Calculated properties

1. ZrSiSe (space group P4/nmm), (101) surface, 13.2 Å film: WC work function φ 5.04 eV
2. RuCoNi (space group P3m1, #156), (11-20) surface, 6.5 Å thick layer: DFT (PBE) average nearest-neighbor distance 2.425 angstrom, film thickness t from the outermost nuclear positions 5.034 angstrom, shortest interatomic distance d_min 2.384 angstrom
3. PtCu₃ (space group C2/m, #12): DFT (PBEsol) lattice constant a 8.550 angstrom, unit-cell edge length b 2.715 angstrom, c 4.371 angstrom, calculated density 12.95 g/cm3, average nearest-neighbor distance 2.540 angstrom, lattice angle β of the conventional cell 102.9 deg
4. HfZrGe2O8 (space group I-4), P substituting for O (site 1 of 2), 1 in 16: DFT (PBE) (remark: doubtful: it includes the strain energy of another functional's geometry) ΔE_sub 6.43 eV